Simulation summary

When the gas-phase dissociation MoO2(OMe)2⁺ → MoO2(OMe) + OCH3⁺ (rearranged) is calculated with ωB97M-V//ωB97X-D3(BJ) (remark: not checked against measurements), the dissociation energy at 0 K is 1.02 eV. When the gas-phase dissociation Pt(OAc)⁻ (rearranged) → Pt⁻ + OAc is calculated with ωB97M-V//ωB97X-D3(BJ) (remark: not checked against measurements; unsure, as CCSD(T) disagrees), the dissociation energy at 0 K is 3.26 eV. When the gas-phase dissociation Ta(NtBu)(NEt2)⁻ → Ta(NtBu) + NEt2⁻ is calculated with ωB97M-V//ωB97X-D3(BJ) (remark: not checked against measurements), the dissociation energy at 0 K is 3.70 eV. When the gas-phase dissociation Nb(NtBu)H⁻ → NbH⁻ + NtBu is calculated with ωB97M-V//ωB97X-D3(BJ) (remark: not checked against measurements; a ground state's spin is unsure), the dissociation energy at 0 K is 5.36 eV.